{"compound": "Zn2SrN2", "space_group": "P-3m1", "method": "SG4", "mean atomic volume [Å^3/atom]": 13}
{"compound": "ordered Lu2Se2.5S0.5", "space_group": "P-1", "method": "r2SCAN", "mean atomic volume [Å^3/atom]": 26}